Compound & Space group & Method & Remark & Result \\
\hline
Co (0001) (P6_3/mmc)/PbF2 (111) (Fm-3m) interface & - & r2SCAN+rVV10 & this method failed a lab check: work of separation & work of separation W_sep 0.894 J m⁻² \\
ZnSiAs2 (110) (I-42d) on CuCl (110) (F-43m) & - & r2SCAN+rVV10 with HSE06 band edges & - & band offset VBM(ZnSiAs2) − VBM(CuCl) 0.699 eV; band offset CBM(ZnSiAs2) − CBM(CuCl) 0.0294 eV \\
KHgF3 (100) (Pm-3m)/SnF4 (001) (I4/mmm) interface & - & r2SCAN+rVV10 & - & work of separation W_sep 0.218 J m⁻²; smallest cross-interface atomic separation 2.68 Å; interfacial dipole -0.669 eV \\
NiO (100) (Fm-3m) on MgO (100) (Fm-3m) & - & r2SCAN+rVV10 with HSE06 band edges & - & band offset VBM(NiO) − VBM(MgO) 1.22 eV; band offset CBM(NiO) − CBM(MgO) -0.840 eV \\
In0.5Ga0.5As0.9375Sb0.0625/Al0.5Ga0.5As0.25Sb0.75 heterojunction, coherently strained to (001)-oriented InP & - & HSE06 + spin-orbit coupling & - & band offset CBM(Al0.5Ga0.5As0.25Sb0.75) − CBM(In0.5Ga0.5As0.9375Sb0.0625) 0.960 eV; band offset VBM(In0.5Ga0.5As0.9375Sb0.0625) − VBM(Al0.5Ga0.5As0.25Sb0.75) -0.337 eV; calculated bandgap of In0.5Ga0.5As0.9375Sb0.0625 0.562 eV; calculated bandgap of Al0.5Ga0.5As0.25Sb0.75 1.19 eV \\
Ho3Pt2Al4 & P-62m & DFT-PBEsol & - & shear modulus 51 GPa; modulus of elasticity in tension 132 GPa \\
W (110) (Im-3m)/AlNbO4 (001) (C2/m) interface & - & r2SCAN+rVV10 & this method failed a lab check: work of separation & work of separation W_sep 1.33 J m⁻² \\
RbCl (100) (Fm-3m) on Ba3SiO5 (001) (I4/mcm) & - & r2SCAN+rVV10 with HSE06 band edges & - & band offset VBM(RbCl) − VBM(Ba3SiO5) -3.32 eV; band offset CBM(RbCl) − CBM(Ba3SiO5) -1.97 eV \\
HfGeO4 (001) (I4_1/a)/La2O2S (0001) (P-3m1) interface & - & r2SCAN+rVV10 & - & work of separation W_sep 0.850 J m⁻²; smallest cross-interface atomic separation 1.98 Å; interfacial dipole 1.06 eV \\
YOF (0001) (R-3m)/Sr2TiO4 (001) (I4/mmm) interface & - & r2SCAN+rVV10 & - & work of separation W_sep 0.433 J m⁻²; smallest cross-interface atomic separation 2.58 Å; interfacial dipole 0.288 eV \\
bilayer with SiH on top of BiBrTe & - & r2SCAN+rVV10 with HSE06 band edges & this method failed a lab check: barrier for holes & band offset VBM(BiBrTe) − VBM(SiH) -0.356 eV \\
NaCl (100) (Fm-3m) on LaCuOSe (102) (P4/nmm) & - & r2SCAN+rVV10 with HSE06 band edges & - & band offset VBM(NaCl) − VBM(LaCuOSe) -3.61 eV; band offset CBM(NaCl) − CBM(LaCuOSe) 0.449 eV \\
ZnO (0001)A (P6_3mc) on BaTiSi3O9 (0001) (P-6c2) & - & r2SCAN+rVV10 with HSE06 band edges & - & band offset VBM(ZnO) − VBM(BaTiSi3O9) 1.20 eV; band offset CBM(ZnO) − CBM(BaTiSi3O9) -1.34 eV \\
Au (111)/paratellurite-structured TeO2 (101) interface & - & r2SCAN+rVV10 & - & equilibrium interfacial distance d0 2.56 Å \\
film of Ag (100) (Fm-3m) on BPO4 (100) (I-4) & - & r2SCAN+rVV10 with HSE06 band edges & this method failed a lab check: a barrier's change between two metals on one substrate & barrier height ΦBn 1.84 eV; barrier height ΦBp 7.79 eV \\
film of MoP (10-10) (P-6m2) on AlN (10-10) (P6_3mc) & - & r2SCAN+rVV10 with HSE06 band edges & this method failed a lab check: a barrier's change between two metals on one substrate & barrier height ΦBn 1.94 eV; barrier height ΦBp 3.71 eV \\